Computed values

Crystal  Symmetry  Theory  Theoretical energy gap [eV]
AuAlTe2  I-42d, no. 122  HSE06  1.19
Mn2Al  I4/mmm, no. 139  r2SCAN  0.00